First-principles data

According to DFT-HSE06, rhombohedral AuSbTe₂ (R3̄m, no. 166) has a calculated VBM–CBM gap of 0.0 eV.
At the DFT-r2SCAN level, La2Ir4Ga3Sn (P-4m2) shows a spectral width of the hyperbolic regime of 0.00 eV and a ⟨ε_2^inter⟩ (800–2500 nm) of 32.
At the r2SCAN+U level, monoclinic CuNi₂(PO₄)₂ (P2₁/c, no. 14) shows a per-atom electron population of the occupied O(2p) states of 5.1 and an O 2p-band center vs. VBM (occupied states) of -3.61 eV.
According to DFT-r2SCAN, tetragonal Sr₂ScO₄ (I4/mmm, no. 139) has a ΔE_f of -3.0 eV/atom.